Simulation summary

crystal; case; functional; e²qQ/h for ⁶⁹Ga [MHz]; η; N↑ − N↓ in the atom's Voronoi cell [electrons]; s-projected spin magnetization within the atom's PAW sphere [electrons]; local p-channel spin population (PAW-sphere projection) [electrons]; d-orbital spin population in the atom's PAW sphere [electrons]
gallium(III) nitride; antisite Ga on the N sublattice, charge 0, spin 1, about C3v symmetry, nucleus: Ga with 4 Ga at 2.22 to 2.31 Å, part of the defect and with the most spin; DFT-HSE06; -86.4; 0.00; 0.689; 0.002; 0.479; 0.008